compound; symmetry; functional; result
C14H11CrNO2; P-1, no. 2; r2SCAN+rVV10; "electrons per atom (filled shells, N 2p) 3.1; band centre from the valence band top (filled shells, N 2p) -5.52 eV; electrons per atom (filled shells, H 1s) 0.6; band centre from the valence band top (filled shells, H 1s) -6.98 eV; electrons per atom (filled shells, Cr 3d) 5.1; band centre from the valence band top (filled shells, Cr 3d) -1.38 eV"
BaGeB2S6; P1, no. 1; r²SCAN; "electrons per atom (filled shells, Ba 5p) 6.0; band centre from the valence band top (filled shells, Ba 5p) -12.08 eV; electrons per atom (filled shells, Ge 4s) 1.2; band centre from the valence band top (filled shells, Ge 4s) -9.96 eV; electrons per atom (filled shells, Ge 4p) 2.2; electrons per atom (filled shells, B 2p) 2.3"
LaMgPd2Ga2; P-3m1, no. 164; r²SCAN; "electrons per atom (filled shells, Ga 4s) 1.3; band centre from the Fermi level (filled shells, Ga 4s) -6.43 eV; electrons per atom (filled shells, Ga 4p) 2.4; band centre from the Fermi level (filled shells, Ga 4p) -2.41 eV"
Zr3RhIr2Zn3; P-62m, no. 189; r²SCAN; "electrons per atom (filled shells, Zn 3d) 9.9; band centre from the Fermi level (filled shells, Zn 3d) -7.25 eV"